Calculated properties

With r2SCAN, we obtain for the (100) surface of MgTl2SiSe4 [No. 121] (11.9 Å thick film) a specific surface energy of 0.2 J/m².

With PBEsol, we obtain for the (010) surface of calcium peroxide (CaO2) [No. 33] (5.4 Å thick film) a specific surface energy of 1.4 J/m².

With PBEsol, we obtain for the (10-10) surface of LaCu3Ge2 [P63/mmc] (3.5 Å film) a specific surface energy of 1.4 J/m².

With r²SCAN+rVV10, we obtain for the (11-20) surface of NiGeO3 [No. 148] (9.9 Å thick film) (remark: doubtful: it includes the strain energy of another functional's geometry) a specific surface energy of 1.9 J/m².